First-principles data

1. W2ZnCdO8 (P2), -3% biaxial strain in the (001) plane: DFT-PBEsol volume 11.4 Å³/atom
2. Al2ZnSiO6 (P-6m2), at 3 GPa: revPBE calculated bandgap 0.00 eV
3. W2MoO9 (Cmmm), -1.5% uniaxial strain along [001]: r2SCAN+rVV10 calculated bandgap 0.60 eV
4. Al2PAs (R3m), on the lattice of Ga2PAs: PBE0 calculated bandgap 2.79 eV
5. CaBGeP (P4/nmm): DFT-PBEsol volume 17.7 Å³/atom
6. AlGa2InP4 (Pm): DFT-PBEsol crystal density 3.929 g/cc, average nearest-neighbour interatomic distance 2.378 Å, cell length a 5.546 Å, b lattice parameter 3.923 Å, unit cell dimension c 7.869 Å, conventional-cell β 90.04 deg
7. CuAg2Co9 (Pm): PET-OMat-S (machine-learned potential) (remark: without LO-TO splitting) highest phonon wavenumber at q = 0 (without LO–TO splitting) 280 cm⁻¹
8. PbMn2Sm2 (P4/mbm): DFT-PBE formation energy from the elements 0.00 eV/atom